DFT results

Crystal	Case	Method	Remark	Result
otherwise pristine 2×1-reconstructed silicon (001) surface	loss peak (mostly the Si-H stretch of SiH bonded to three Si) in the infrared difference spectrum (after less before, reacting groups only, field normal to the surface, 20 cm-1 line width) of the step H* + H* → H2(g) (at the two atoms of one dimer (Si-H and Si-H)), in-plane cell area of 2.4 nm²	r²SCAN+rVV10	the product may have lower forms	harmonic wavenumber 2169 cm-1
amorphous SiO2 with 2.1 OSiMe3 and 2.1 OH per nm²	band of the O-H stretch of hydrogen-bonded OH bonded to Si (one mode per cell), 1.5 nm² cell	r²SCAN+rVV10	such values missed their lab check in r2SCAN+rVV10; one small patch, and a learned potential made the glass	harmonic wavenumber 3522 cm-1; harmonic wavenumber with D in place of H 2570 cm-1